{"formula": "*CHCHCCH → *CHCCHC + *H over Ru(101̄5)", "xc": "optB88-vdW//rev-vdW-DF2", "remark": "the same calculation in rev-vdW-DF2 missed its lab check", "transition-state energy relative to the adsorbed reactant [eV]": 0.37}